Computed values

amorphous InGaZnO<sub>4</sub> (a-InGaZnO<sub>4</sub>), O atom (bonded to 1 In and 2 Ga; 2.55 Å from the defect) at interstitial H (charge -1; as H on metal; nearest metals Ga at 1.6 Å, Zn at 1.8 Å, Ga at 2.9 Å, In at 3.0 Å and Ga at 3.2 Å) by HSE06 on r2SCAN geometries (remark: such values missed their lab check; a learned potential made the glass; usually not the lowest form at this charge) => nuclear quadrupole coupling constant C_Q of ¹⁷O 5.77 MHz